InCo2CuS4 in #121
functional: HSE06
calculated Eg^dir: 2.88 eV
calculated fundamental gap including spin–orbit effects: 2.62 eV

CaBiO5P in #14
functional: HSE06
calculated Eg^dir: 5.39 eV
calculated fundamental gap including spin–orbit effects: 4.87 eV